Relaxed structures from a DFT study of these cases, among others:
- the reaction Ca(NMe2)* + F* + HNMe2(g) → Ca(NMe2)2* + HF(g) at a top Ca atom (originally bonded to 7 F) on CaF2(111)
- the reaction Ca(NMe2)2* → Ca vacancy + Ca(NMe2)2(g) at a top Ca atom (originally bonded to 7 F) on CaF2(111)
- the reaction Ca* + 2 F* → Ca vacancy + CaF2(g) at a top Ca atom (originally bonded to 7 F) on CaF2(111)
- the reaction Ca* + 2 F* + 2 HNMe2(g) → Ca vacancy + Ca(NMe2)2(g) + 2 HF(g) at a top Ca atom (originally bonded to 7 F) on CaF2(111)
- the etch reaction CaF2(s) + 2 HNMe2(g) → Ca(NMe2)2(g) + 2 HF(g) of bulk CaF2 (Fm-3m)
- the reaction Ca(NMe2)* + F* + Ga(NMe2)3(g) → Ca(NMe2)2* + GaF(NMe2)2(g) at a top Ca atom (originally bonded to 7 F) on CaF2(111)
- the reaction Ca* + 2 F* + 2 Ga(NMe2)3(g) → Ca vacancy + Ca(NMe2)2(g) + 2 GaF(NMe2)2(g) at a top Ca atom (originally bonded to 7 F) on CaF2(111)
- a top Ca atom (originally bonded to 7 F) carrying 1 NMe2 (the surface has 1 F fewer) on CaF2(111)

They can include metastable forms and reference structures, such as a clean host or a free molecule. Learned potentials proposed many of the starting structures, and made any amorphous part.

A slab (C4Ca36F70H12N2), relaxed in r2SCAN+rVV10 with the first 24 atoms held:
124
Lattice="13.2681 0 0 6.634 11.4905 0 0 0 27.5" pbc="T T F"
F -0.001 0 6.001
F 6.634 0 6
F 3.317 1.915 6
F 9.951 1.915 6.001
F 6.633 3.83 6
F 13.267 3.83 6.002
F 3.317 5.744 6
F 9.951 5.745 6
F 6.634 7.66 6.001
F 13.268 7.66 6.001
F 9.951 9.575 6.001
F 16.585 9.576 6.001
Ca 2.211 -0.001 6.802
Ca 8.845 0 6.802
Ca 5.528 1.914 6.802
Ca 12.162 1.915 6.802
Ca 2.211 3.83 6.802
Ca 8.845 3.83 6.802
Ca 5.528 5.745 6.802
Ca 12.162 5.745 6.802
Ca 8.845 7.66 6.802
Ca 15.479 7.66 6.802
Ca 5.528 9.575 6.802
Ca 12.162 9.575 6.802
F 11.051 0 7.593
F 1.107 1.91 7.596
F 7.74 1.918 7.589
F 4.425 3.831 7.586
F 11.058 3.83 7.584
F 7.742 5.747 7.584
F 14.376 5.741 7.588
F 11.06 7.661 7.6
F 17.689 7.661 7.586
F 7.737 9.578 7.601
F 14.368 9.575 7.592
F 11.054 11.487 7.6
F 5.525 1.904 9.131
F 12.166 1.913 9.131
F 2.216 3.816 9.134
F 8.852 3.838 9.131
F 12.168 5.741 9.137
F 5.534 5.753 9.128
F 8.849 7.67 9.137
F 15.475 7.664 9.127
F 12.158 9.581 9.141
F 18.788 9.577 9.138
F 8.85 11.488 9.144
F 15.464 11.484 9.135
Ca 1.11 1.894 9.934
Ca 7.737 1.915 9.915
Ca 4.428 3.831 9.908
Ca 11.061 3.826 9.909
Ca 14.377 5.741 9.912
Ca 7.745 5.755 9.908
Ca 11.059 7.676 9.945
Ca 17.688 7.667 9.912
Ca 7.743 9.585 9.948
Ca 14.361 9.574 9.925
Ca 11.05 11.478 9.944
Ca 17.686 11.488 9.926
F 6.615 0.002 10.733
F 13.254 0.001 10.717
F 3.337 1.905 10.724
F 9.944 1.909 10.69
F 6.637 3.826 10.685
F 13.287 3.804 10.712
F 3.319 5.748 10.684
F 9.968 5.766 10.708
F 6.638 7.675 10.709
F 13.273 7.659 10.706
F 9.949 9.579 10.744
F 16.552 9.574 10.721
F 7.747 1.916 12.244
F 11.049 3.808 12.211
F 4.432 3.853 12.225
F 7.735 5.733 12.212
F 14.381 5.756 12.229
F 17.685 7.664 12.227
F 1.159 1.853 12.297
F 11.108 7.708 12.309
F 7.737 9.606 12.301
F 14.304 9.574 12.29
F 11.034 11.468 12.346
F 17.651 11.487 12.254
Ca 9.947 1.92 13.031
Ca 3.36 1.956 13.039
Ca 13.277 3.802 13.017
Ca 6.65 3.858 13.016
Ca 9.96 5.723 13.015
Ca 3.33 5.764 13.014
Ca 6.626 7.658 13.03
Ca 16.57 9.573 13.048
Ca 6.658 0.021 13.056
Ca 13.3 7.627 13.052
Ca 19.848 11.481 13.103
Ca 9.927 9.575 13.158
F 8.84 0.001 13.843
F 12.135 1.942 13.83
F 5.546 1.995 13.792
F 8.851 3.836 13.824
F 15.495 3.891 13.778
F 12.174 5.657 13.777
F 5.534 5.756 13.824
F 8.831 7.56 13.794
F 15.491 7.659 13.834
F 18.743 9.536 13.846
N 11.938 9.589 14.544
N 8.529 11.441 14.55
H 1.871 2.052 14.919
H 11.681 7.504 14.886
H 8.181 9.374 14.928
H 5.246 0.18 15.004
C 2.119 1.103 15.409
C 12.076 8.402 15.373
C 8.505 10.287 15.441
C 12.208 10.713 15.427
H 13.121 8.177 15.689
H 13.277 10.82 15.72
H 3.154 1.188 15.807
H 9.481 10.059 15.915
H 1.476 1.091 16.306
H 11.514 8.482 16.319
H 7.796 10.417 16.276
H 11.664 10.638 16.384

A slab (C4Ca36F70H12N2), relaxed in r2SCAN+rVV10 with the first 24 atoms held:
124
Lattice="13.2681 0 0 6.634 11.4905 0 0 0 27.5" pbc="T T F"
F -0.001 0 6.001
F 6.634 0 6
F 3.317 1.915 6
F 9.951 1.915 6.001
F 6.633 3.83 6
F 13.267 3.83 6.002
F 3.317 5.744 6
F 9.951 5.745 6
F 6.634 7.66 6.001
F 13.268 7.66 6.001
F 9.951 9.575 6.001
F 16.585 9.576 6.001
Ca 2.211 -0.001 6.802
Ca 8.845 0 6.802
Ca 5.528 1.914 6.802
Ca 12.162 1.915 6.802
Ca 2.211 3.83 6.802
Ca 8.845 3.83 6.802
Ca 5.528 5.745 6.802
Ca 12.162 5.745 6.802
Ca 8.845 7.66 6.802
Ca 15.479 7.66 6.802
Ca 5.528 9.575 6.802
Ca 12.162 9.575 6.802
F 11.052 0 7.593
F 1.108 1.91 7.596
F 7.74 1.917 7.588
F 4.425 3.831 7.586
F 11.058 3.83 7.584
F 7.742 5.747 7.584
F 14.376 5.741 7.588
F 11.06 7.66 7.601
F 17.689 7.661 7.586
F 7.737 9.578 7.601
F 14.368 9.575 7.593
F 11.054 11.487 7.6
F 5.525 1.905 9.13
F 12.166 1.912 9.131
F 2.216 3.815 9.135
F 8.851 3.838 9.13
F 12.169 5.741 9.138
F 5.533 5.753 9.128
F 8.849 7.67 9.137
F 15.474 7.664 9.128
F 12.158 9.581 9.142
F 18.787 9.577 9.138
F 8.85 11.488 9.144
F 15.464 11.484 9.135
Ca 1.111 1.894 9.935
Ca 7.738 1.916 9.913
Ca 4.428 3.831 9.907
Ca 11.062 3.826 9.909
Ca 14.376 5.741 9.914
Ca 7.744 5.754 9.908
Ca 11.058 7.676 9.945
Ca 17.687 7.667 9.912
Ca 7.743 9.585 9.948
Ca 14.36 9.574 9.925
Ca 11.05 11.477 9.944
Ca 17.686 11.488 9.926
F 6.614 0.005 10.732
F 13.254 0.001 10.717
F 3.339 1.904 10.726
F 9.945 1.909 10.689
F 6.637 3.826 10.684
F 13.289 3.802 10.713
F 3.319 5.748 10.685
F 9.967 5.764 10.706
F 6.636 7.673 10.708
F 13.272 7.66 10.709
F 9.949 9.58 10.745
F 16.551 9.574 10.721
F 7.749 1.919 12.242
F 11.05 3.807 12.211
F 4.433 3.854 12.226
F 7.734 5.734 12.211
F 14.38 5.757 12.23
F 17.684 7.664 12.228
F 1.164 1.849 12.3
F 11.102 7.703 12.306
F 7.733 9.6 12.298
F 14.303 9.579 12.291
F 17.652 11.486 12.254
F 11.037 11.465 12.354
Ca 9.95 1.921 13.031
Ca 3.366 1.961 13.037
Ca 13.278 3.802 13.017
Ca 6.652 3.861 13.016
Ca 9.96 5.724 13.014
Ca 16.596 5.766 13.015
Ca 6.625 7.657 13.03
Ca 16.569 9.573 13.048
Ca 6.665 0.031 13.051
Ca 13.292 7.632 13.055
Ca 19.848 11.476 13.103
Ca 9.923 9.571 13.162
F 8.841 0.005 13.843
F 12.138 1.94 13.829
F 5.55 1.996 13.792
F 8.851 3.836 13.825
F 15.496 3.89 13.778
F 12.172 5.654 13.776
F 5.533 5.756 13.825
F 8.827 7.556 13.796
F 15.488 7.662 13.835
F 18.741 9.535 13.847
N 11.932 9.558 14.546
N 8.526 11.421 14.551
H 1.848 2.034 14.898
H 11.69 7.477 14.918
H 5.223 0.153 14.975
H 8.192 9.356 14.952
C 2.118 1.094 15.394
C 12.079 8.384 15.392
C 12.204 10.697 15.408
C 8.51 10.276 15.455
H 13.127 8.171 15.709
H 13.276 10.822 15.685
H 3.16 1.197 15.77
H 9.488 10.058 15.929
H 1.495 1.083 16.304
H 11.518 8.474 16.338
H 7.801 10.411 16.289
H 11.676 10.633 16.374

A slab (C4Ca36F70H12N2), relaxed in r2SCAN+rVV10 with the first 24 atoms held:
124
Lattice="13.2681 0 0 6.634 11.4905 0 0 0 27.5" pbc="T T F"
F -0.001 0 6.001
F 6.634 0 6
F 3.317 1.915 6
F 9.951 1.915 6.001
F 6.633 3.83 6
F 13.267 3.83 6.002
F 3.317 5.744 6
F 9.951 5.745 6
F 6.634 7.66 6.001
F 13.268 7.66 6.001
F 9.951 9.575 6.001
F 16.585 9.576 6.001
Ca 2.211 -0.001 6.802
Ca 8.845 0 6.802
Ca 5.528 1.914 6.802
Ca 12.162 1.915 6.802
Ca 2.211 3.83 6.802
Ca 8.845 3.83 6.802
Ca 5.528 5.745 6.802
Ca 12.162 5.745 6.802
Ca 8.845 7.66 6.802
Ca 15.479 7.66 6.802
Ca 5.528 9.575 6.802
Ca 12.162 9.575 6.802
F 11.052 0.001 7.589
F 1.108 1.91 7.593
F 7.739 1.918 7.587
F 4.424 3.831 7.589
F 11.057 3.83 7.586
F 7.741 5.748 7.584
F 14.376 5.741 7.592
F 11.061 7.66 7.6
F 17.689 7.661 7.584
F 7.739 9.578 7.6
F 14.368 9.574 7.596
F 11.055 11.487 7.599
F 2.218 -0.001 9.141
F 5.521 1.907 9.131
F 12.168 1.915 9.128
F 2.213 3.815 9.134
F 8.849 3.839 9.13
F 12.168 5.738 9.138
F 5.532 5.754 9.129
F 8.852 7.667 9.137
F 15.475 7.661 9.131
F 12.158 9.578 9.144
F 18.791 9.578 9.137
F 15.463 11.487 9.136
Ca 11.052 0 9.914
Ca 1.111 1.903 9.925
Ca 7.737 1.918 9.91
Ca 4.425 3.828 9.913
Ca 11.064 3.831 9.913
Ca 14.374 5.74 9.926
Ca 7.745 5.754 9.909
Ca 11.064 7.669 9.948
Ca 17.685 7.662 9.908
Ca 7.751 9.584 9.944
Ca 14.354 9.569 9.934
Ca 11.048 11.479 9.943
F 6.61 0.01 10.729
F 13.265 0.005 10.706
F 3.33 1.903 10.731
F 9.953 1.919 10.685
F 6.629 3.831 10.686
F 13.284 3.801 10.723
F 3.316 5.737 10.69
F 9.963 5.757 10.712
F 13.276 7.648 10.716
F 6.642 7.682 10.706
F 9.952 9.576 10.742
F 16.555 9.579 10.709
F 11.064 0.011 12.229
F 7.753 1.931 12.228
F 4.421 3.84 12.244
F 11.063 3.827 12.229
F 7.733 5.735 12.213
F 17.675 7.642 12.21
F 1.142 1.855 12.291
F 14.392 5.712 12.254
F 11.086 7.679 12.303
F 7.748 9.637 12.304
F 14.299 9.588 12.292
F 11.035 11.462 12.347
Ca 6.639 0.046 13.045
Ca 9.961 1.933 13.015
Ca 13.274 3.817 13.048
Ca 6.653 3.857 13.018
Ca 3.324 5.747 13.03
Ca 9.955 5.739 13.031
Ca 6.61 7.655 13.013
Ca 16.557 9.57 13.016
Ca 13.229 0.01 13.056
Ca 3.328 1.959 13.053
Ca 13.292 7.612 13.104
Ca 9.95 9.556 13.152
F 8.89 0.039 13.776
F 12.158 1.924 13.835
F 5.586 1.969 13.793
F 2.216 3.829 13.845
F 8.854 3.839 13.824
F 12.158 5.684 13.846
F 5.531 5.752 13.826
F 8.766 7.599 13.795
F 15.516 7.651 13.832
F 18.713 9.538 13.777
N 8.943 11.278 14.542
N 12.294 9.303 14.55
H 10.673 7.966 14.91
H 7.253 10.04 14.916
H 14.116 10.35 14.945
H 4.165 0.738 14.963
C 3.171 0.585 15.399
C 11.305 8.692 15.432
C 13.181 10.049 15.431
C 7.852 10.825 15.39
H 0.516 0.14 15.709
H 2.759 1.584 15.669
H 10.622 9.416 15.921
H 12.724 10.958 15.877
H 11.771 8.127 16.257
H 13.513 9.449 16.296
H 8.21 10.38 16.334
H 3.37 0.099 16.369

A slab (C4Ca36F70H12N2), relaxed in r2SCAN+rVV10 with the first 24 atoms held:
124
Lattice="13.2681 0 0 6.634 11.4905 0 0 0 27.5" pbc="T T F"
F -0.001 0 6.001
F 6.634 0 6
F 3.317 1.915 6
F 9.951 1.915 6.001
F 6.633 3.83 6
F 13.267 3.83 6.002
F 3.317 5.744 6
F 9.951 5.745 6
F 6.634 7.66 6.001
F 13.268 7.66 6.001
F 9.951 9.575 6.001
F 16.585 9.576 6.001
Ca 2.211 -0.001 6.802
Ca 8.845 0 6.802
Ca 5.528 1.914 6.802
Ca 12.162 1.915 6.802
Ca 2.211 3.83 6.802
Ca 8.845 3.83 6.802
Ca 5.528 5.745 6.802
Ca 12.162 5.745 6.802
Ca 8.845 7.66 6.802
Ca 15.479 7.66 6.802
Ca 5.528 9.575 6.802
Ca 12.162 9.575 6.802
F 11.054 -0.001 7.589
F 1.109 1.91 7.589
F 7.74 1.918 7.58
F 4.425 3.833 7.589
F 11.058 3.83 7.585
F 7.74 5.748 7.585
F 14.377 5.741 7.594
F 11.058 7.661 7.601
F 17.687 7.661 7.588
F 7.737 9.578 7.604
F 14.368 9.573 7.595
F 11.056 11.485 7.602
F 5.523 1.91 9.13
F 12.17 1.911 9.126
F 2.216 3.812 9.137
F 8.849 3.841 9.123
F 12.168 5.744 9.139
F 5.53 5.757 9.132
F 8.847 7.669 9.139
F 15.473 7.663 9.133
F 12.16 9.574 9.146
F 18.786 9.575 9.143
F 8.851 11.488 9.141
F 15.47 11.485 9.128
Ca 1.11 1.9 9.919
Ca 7.745 1.93 9.89
Ca 4.423 3.827 9.917
Ca 11.065 3.83 9.909
Ca 14.373 5.743 9.929
Ca 7.742 5.759 9.909
Ca 17.684 7.663 9.918
Ca 14.355 9.565 9.928
Ca 11.051 11.469 9.947
Ca 17.685 11.487 9.917
Ca 11.056 7.67 9.952
Ca 7.754 9.585 9.954
F 6.635 0.022 10.697
F 13.259 -0.001 10.713
F 3.335 1.885 10.732
F 9.955 1.913 10.677
F 6.63 3.838 10.685
F 13.285 3.805 10.711
F 3.314 5.739 10.692
F 9.955 5.749 10.703
F 6.639 7.686 10.719
F 13.273 7.655 10.732
F 9.953 9.578 10.749
F 16.543 9.579 10.727
F 11.051 0.012 12.24
F 7.775 1.958 12.209
F 4.416 3.837 12.241
F 11.055 3.811 12.217
F 7.734 5.749 12.22
F 17.667 7.643 12.227
F 1.134 1.852 12.267
F 14.387 5.728 12.255
F 11.072 7.655 12.291
F 7.75 9.64 12.321
F 14.271 9.595 12.309
F 11.095 11.434 12.36
Ca 6.71 0.105 12.98
Ca 3.316 1.919 13.046
Ca 9.97 1.938 13.02
Ca 13.283 3.806 13.031
Ca 6.643 3.872 13.016
Ca 9.949 5.732 13.025
Ca 16.581 5.743 13.034
Ca 6.618 7.663 13.03
Ca 16.548 9.567 13.035
Ca 13.224 0.014 13.06
Ca 13.253 7.628 13.108
Ca 9.969 9.55 13.217
F 8.87 0.039 13.8
F 12.159 1.924 13.838
F 5.589 1.974 13.777
F 2.217 3.816 13.828
F 8.848 3.84 13.827
F 12.164 5.641 13.793
F 5.527 5.756 13.828
F 8.789 7.598 13.844
F 15.48 7.659 13.843
F 18.705 9.542 13.789
N 8.943 11.389 14.547
N 11.998 9.284 14.58
H 7.413 9.924 14.774
H 11.094 7.415 15.003
H 3.967 1.136 15.138
H 12.385 11.328 15.071
C 7.913 10.723 15.33
H 13.769 10.241 15.396
C 12.662 10.305 15.373
C 3.025 0.719 15.519
C 11.751 8.155 15.468
H 7.117 11.401 15.717
H 12.661 7.598 15.788
H 2.425 1.558 15.922
H 8.317 10.234 16.234
H 3.345 0.132 16.397
H 11.259 8.46 16.406
H 12.354 10.284 16.43

A molecule (C4CaH12N2), relaxed in r2SCAN+rVV10:
19
C4CaH12N2
Ca 0.237 0.537 -0.325
N -1.617 -0.094 -1.207
C -1.822 0.83 -2.292
C -2.703 -1.035 -1.15
H -0.994 1.569 -2.362
H -2.744 1.434 -2.2
H -1.866 0.348 -3.288
H -2.556 -1.741 -0.328
H -2.803 -1.627 -2.078
H -3.683 -0.547 -0.992
N 1.567 0.003 1.274
C 1.806 -0.893 2.373
C 2.649 0.947 1.163
H 0.989 -1.613 2.466
H 1.892 -0.367 3.342
H 2.742 -1.471 2.257
H 3.634 0.479 0.969
H 2.781 1.586 2.057
H 2.49 1.653 0.319

A molecule (C4CaH12N2), relaxed in r2SCAN+rVV10:
19
C4CaH12N2
Ca -0.332 0.598 -0.156
N -0.768 -0.907 -1.623
C -1.642 -0.252 -2.561
C -0.539 -2.267 -2.029
H -1.835 0.803 -2.269
H -2.643 -0.719 -2.643
H -1.239 -0.202 -3.59
H -0.072 -2.342 -3.029
H -1.471 -2.86 -2.084
H 0.125 -2.772 -1.323
N 0.811 0.823 1.647
C 0.585 2.186 2.052
C 1.687 0.169 2.581
H -0.089 2.715 1.345
H 1.505 2.8 2.093
H 0.103 2.285 3.044
H 1.277 0.146 3.607
H 2.674 0.661 2.658
H 1.864 -0.866 2.28
